Q: What does DFT (PBEsol) give for a rutile-type TiO2–GeO2 superlattice with (110) interfaces (1 and 1 cation planes in turn, stress-free) (remark: not checked against measurements)?
A: The relative energy vs. 0.5 rutile TiO2 + 0.5 rutile GeO2 is 23.2 meV per formula unit.